| formula | space group | system | theory | remark | hafnium-177 hyperfine interaction tensor eigenvalue closest to zero [MHz] | ¹⁷⁷Hf A-tensor eigenvalue of intermediate magnitude [MHz] | largest-magnitude principal value of the ¹⁷⁷Hf hyperfine tensor [MHz] |
|---|---|---|---|---|---|---|---|
| monoclinic HfO₂ | #14 | Nb-for-Hf substitution neighboring a Sn-for-Hf substitution, charge -2, spin 1/2, about C1 symmetry, nucleus: Hf with 7 O at 2.05 to 2.23 Å, 3.39 Å from the atom with the most spin | HSE06 | hardly checked against measurements for such a metal; the isotropic part lacks core polarization | 14.9 | 15.5 | 16.2 |